compound & space group & theory & formation energy from the elements [eV per atom] \\
\hline
Ba$_{3}$Th$_{2}$NpN$_{6}$ & C2/m & r²SCAN & -1.34 \\
LiNiAmF6 & P-31c & r2SCAN+U & -3.22 \\
EuRuGeSi & P2$_{1}$/m & r²SCAN & -0.78 \\
Ag2Au8Ga & C2/m & r²SCAN & -0.05 \\
C$_{26}$H$_{30}$N$_{8}$NiS$_{4}$ & P$\bar{1}$ & r2SCAN+rVV10 & -0.01 \\
UCu$_{4}$Al$_{8}$ & I4/mmm & r²SCAN & -0.28 \\
MgBr$_{2}$·H$_{2}$O & Pnma & r2SCAN+rVV10 & -1.44 \\
CaMg3Ni & Cmmm & r²SCAN & -0.09 \\
NaLiHfF$_{6}$ & P$\bar{3}$1c & r²SCAN & -3.65 \\
Tl$_{4}$CeTe$_{4}$ & C2/m & r2SCAN+rVV10 & -0.69 \\
Ni$_{2}$PdCu$_{6}$ & P$\bar{6}$m2 & r²SCAN & 0.07 \\
La2Mg2Zn15 & R-3m & r²SCAN & -0.29 \\